First-principles data

According to B2GP-PLYP-D3(BJ)//ωB97X-D3(BJ), the gas-phase dissociation ZrH(NHMe)3 → ZrH(NHMe)2 + NHMe (remark: not checked against measurements) has an energy required to break the bond at T = 0 K of 4.18 eV. At the r²SCAN level, cleavage on the (110) plane of AuAl2 (space group Fm-3m) (fluorite-type structure) (remark: this method missed its lab check; leaves out plastic flow and lattice trapping) shows a mode I critical stress intensity factor from the Griffith criterion, minimized over crack-front directions of 0.56 MPa m^0.5 and a maximum Griffith mode-I fracture toughness over crack-front directions of 0.60 MPa m^0.5. At the r²SCAN + T-matrix and Boltzmann transport level, Be on Ge's site in diamond-cubic Ge (space group Fd-3m) (charge -2, no free-carrier scattering) (remark: this method missed its lab check on dopants that give free carriers) shows a κL at 300 K with 1 × 10¹⁷ defects/cm³ of 60.4 W m-1 K-1, a lattice thermal conductivity at 300 K for a defect concentration of 1 × 10¹⁸ cm⁻³ of 60.2 W m-1 K-1, a phonon contribution to the thermal conductivity at 300 K with 1 × 10¹⁹ defects per cm³ of 58.3 W m-1 K-1, a 300 K lattice thermal conductivity at a defect density of 1E20 cm-3 of 47.0 W m-1 K-1 and a lattice thermal conductivity at 300 K for a defect concentration of 1 × 10²¹ cm⁻³ of 23.5 W m-1 K-1. According to r²SCAN+rVV10, ethanoic acid adsorbed on an uncovered molybdenum (110) surface (adsorbed without dissociation, 0.89/nm²) has a shortest O(adsorbate)-Mo(surface) bond length of 2.13 angstrom, a shortest C(adsorbate)-Mo(surface) bond length of 2.16 angstrom, a largest change in C-O bond length on adsorption of 0.246 angstrom, a largest change in C-H bond length on adsorption of 0.009 angstrom and a largest change in O-H bond length on adsorption of 0.006 angstrom. At the HSE level, V_O + 2 F near the a-SiO2/a-InGaZnO4 interface (a-InGaZnO4 side of interface 1, d = 1.3 Å) (remark: one site in one model) shows a net spin magnetic moment in charge state 0 of 0.00 Bohr magnetons. At the r²SCAN+rVV10//rev-vdW-DF2 level, CH2CHCHCH2O(a) → CH2CHCHCHO(a) + H(a) on the Rh(211) facet (remark: the same calculation in rev-vdW-DF2 missed its lab check; the slab's lower magnetic state isn't used) shows an Ea from the adsorbed reactant of 0.41 eV. At the GGA-PBEsol level, bismuth at the coincidence-lattice interface of copper (111) with the aluminum-terminated (0001) face of α-phase Al2O3 (A = 0.72 nm² per solute, coincidence lattice of 13:4 surface meshes, azimuthal rotation 13.9°, Al2O3 strained by -4.2% and -4.2%) (remark: not checked against measurements; an idealized interface, with no sites tried inside the Al2O3; the cell's two interfaces act on each other across the thin layer) shows a solute segregation energy to the lowest-energy site from a substitutional site in bulk Cu (negative if bound) of -1.49 eV. According to optB88-vdW//rev-vdW-DF2, the surface reaction AlH3I(ads) + ScI2(ads) → AlH2I(ads) + ScHI2(ads) on Al/Sc-terminated Al3Sc(111) (remark: this method puts whole depositions too far uphill; a pose with a barely broken bond is lower) has a reaction energy with each species adsorbed separately of -0.73 eV. At the LDA level, tetragonal (P42/nmc) ZrO2 (clamped to the polar phase's (011) plane at +3% biaxial strain, in its own lowest orientation) (remark: not checked against measurements; the tetragonal cell is distorted, and is tetragonal only on average) shows a tr(ε∞)/3 of 5.43. At the LAK + defect scattering theory level, an interstitial N atom (N_i) in PdAl (space group P213) (remark: not checked against measurements) shows a residual resistivity increase per at.% of defects, dilute limit of 53.2 μΩ cm per at.%. According to HSE, interstitial C at the interfaces of SiO2 with both polar surfaces of 4H-SiC (0.7 Å into the 4H-SiC from interface 2, the C face, (000-1), of 4H-SiC against SiO2, bonded to 1 C + 3 Si at charge +2, bonded to 1 C + 1 H + 2 Si at charge -2) (remark: one site in one model; this method missed its lab check) has an optical transition level for charge +2 → +1 above EV of 4H-SiC of 1.36 eV, an E_rel (q: +2 → +1, after the vertical transition) of 0.82 eV, an optical transition level for charge +1 → +2 above EV of 4H-SiC of -0.01 eV, an E_rel (q: +1 → +2, after the vertical transition) of 0.55 eV and a mass-weighted structural difference between the equilibrium geometries in charge states +2 and +1 of 1.8 amu^½ Å. At the optB88-vdW//rev-vdW-DF2 level, the elementary step Al(CH3CH(CH2)CH3)(CH2CHCH2)* ⟶ Al(CH2CHCH2)* + CH3CH(CH2)CH3* on Al/Ni-terminated NiAl(110) (remark: this method puts whole depositions too far uphill) shows a reaction energy with each species adsorbed separately of 0.63 eV. According to r²SCAN, the midpoint of the slip by 1/6[11-2] on (111) in silver (space group Fm-3m) (short repeat cell) (remark: not checked against measurements) has a generalised stacking fault energy (GSFE) of 101 mJ/m². According to one-shot HSE06 on r²SCAN+rVV10 orbitals and geometries, an M-phase (P21/c) HfO2 (111) film with 5 layers of metal ions and vacuum on both sides (2 H2O(ads) per side per cell, cell area 49 Å²) (remark: not checked against measurements; sensitive to the arrangement of H; the k-mesh can miss a band edge) has an E_vac − E_VBM averaged over both surfaces of 7.57 eV, an electron affinity E_vac − EC (avg. of both sides) of 1.67 eV and a calculated bandgap (counting any surface states) of 5.9 eV. At the dielectric-dependent r²SCAN hybrid on r²SCAN geometries level, the perfect 60° dislocation in zinc telluride (space group F-43m) (b = 1/2⟨110⟩, line direction ⟨110⟩, slip plane (111), lowest-energy core found, periodic dislocation dipole, core separation 20 Å) (remark: not checked against measurements; a split core, whose energy depends on the cell) shows a dislocation line energy (core + elastic), average of the Te and Zn cores of 0.720 eV/Å. According to transition-state theory on r²SCAN+rVV10, the reaction Hf(NMe2)4 → C8H23HfN4* + H* (by C-H scission; Hf(NMe2)4 = tetrakis(dimethylamido)hafnium) at a full inhibitor layer of CF3COOH (bound by CF3COOH → C2OF3* + O* + ½ H2; 3.4 per nm²) on bare W(110) (1.48 nm² cell, gas at 10 Pa) (remark: not checked against measurements; a product has no bond to the surface, and might desorb; assumes that the H is carried off; from a constrained structure, not a true saddle; the adsorbed precursor is ionized, so this holds only at about one per cell; with estimated vibrations) has a log10 of the net rate per site in s⁻¹ at 150 °C, ignoring competing reactions of 4.1, a log10 of the net rate per site in s⁻¹ at 250 °C, ignoring competing reactions of 4.1 and a log10 of the net rate per site in s⁻¹ at 350 °C, ignoring competing reactions of 4.0. At the harmonic transition-state theory on optB88-vdW//rev-vdW-DF2 level, SiIOC(CH3)(CHC(CH3)(O))_ads → acac_ads + SiI_ads on PtSi(011) (Si termination, b < a < c) (acac: acetylacetonate) (remark: the same calculation in rev-vdW-DF2 missed its lab check on barriers; a much lower path may exist) shows a log10 of the forward rate constant in s⁻¹ at 200 °C of -2.5, a log10 of the forward rate constant in s⁻¹ at 300 °C of 0.5, a log10 of the forward rate constant in s⁻¹ at 400 °C of 2.6 and a lg(k_rev/s⁻¹) at 300 °C, site-normalised, unit coverages of 4.2. At the LC-ωPBE-D3(BJ)/SMD//B3LYP-D4 level, the acid hydrolysis of the Si–Si bond in the silicon cluster model SiH(SiH3)2-SiH3 by H3O⁺ in aqueous solution (3 additional explicit water molecules, 1 M etchant, direct pathway without adduct formation) (remark: this method missed its lab check; the change with temperature is unreliable; probably too high, as the hydronium must stay beside the bond) shows a log10 of the Eyring rate constant per bond (s⁻¹) at 80 °C and 1 M etchant of -18.2 and a log10 of the Eyring rate constant per bond (s⁻¹) at 160 °C and 1 M etchant of -14.3. According to HSE06 on r²SCAN geometries, an O atom (bonded to 2 Ga and 1 Zn; 3.83 Å from the defect) at an O vacancy holding one H (charge -1; as H on metal; the missing O was bonded to 1 In, 1 Ga and 1 Zn; nearest metals In at 2.0 Å, Zn at 2.1 Å, Ga at 2.6 Å, Ga at 3.2 Å and Zn at 3.5 Å) in a-In–Ga–Zn–O with cation ratio In:Ga:Zn = 1:2:1 (remark: such values missed their lab check; a learned potential made the glass; metals trap two of the electrons, and in HSE06 such forms are almost never as stable as charge +1; includes a lasting rearrangement of the glass) has a ¹⁷O NMR quadrupolar coupling parameter C_Q of 5.71 MHz. At the r²SCAN+rVV10 level, vacancy-compensated Y-doped Pca2₁ Hf0.5Zr0.5O2, Y on 6.25% of cation sites and vacancies on 1.56% of O sites ((001) film, biaxial strain ε = +3%, one quasi-random cation arrangement in a Hf15Zr15Y2O63 cell) (remark: not checked against measurements) shows a tr(ε^S)/3 (static, relative) of 26.9, a clamped out-of-plane dielectric constant of the film (static) of 28.3, a tr(ε∞)/3 of 4.79, a static dielectric constant along the long a axis at fixed strain of 21.3, a clamped static relative permittivity along b of 31.0 and a static dielectric constant along the polar c axis at fixed strain of 28.3. According to DD-PBE0 + transition-state theory with r²SCAN prefactors, interstitial H in amorphous In2O3 (180-atom sample no. 6) (remark: a learned potential made the glass; the activation energy is too high, to judge by measurements) has an activation energy of the defect diffusion coefficient, charge +1, 100–400 °C of 1.33 eV and an Arrhenius pre-exponential of the diffusivity as log10(D0 in cm²/s), q = +1, T = 100–400 °C of -1.5. At the PBE0-D3(BJ)//ωB97X-D3(BJ) level, gaseous SnH3Me (name: trihydrido(methyl)tin) (remark: not checked against measurements) shows an ionisation energy (vertical) of 10.50 eV and an adiabatic IP of 9.41 eV. According to HSE06 on r²SCAN geometries, a Zn atom (bonded to 4 O and 1 H; to 4 O without the defect; 1.71 Å from the defect) at interstitial H (charge -1; as H on metal; nearest metals Zn at 1.7 Å, Zn at 1.7 Å, Zn at 2.5 Å, Zn at 2.7 Å and Zn at 2.8 Å) in amorphous In-Zn oxide (In:Zn = 1:3) (remark: such values missed their lab check; a learned potential made the glass; usually not the lowest form at this charge) has a zinc-67 quadrupolar coupling C_Q of 17.9 MHz. According to ωB97X-D3(BJ), gaseous RhCp(CO)⁻ (doublet, anion of: carbonyl(cyclopentadienyl)rhodium) has a shortest centre–ligand Rh–C bond distance of 1.803 angstrom, a center-to-ligand d_max(Rh–C) of 2.381 angstrom and a ∠(C–Rh–Cp_cent) of 152 °.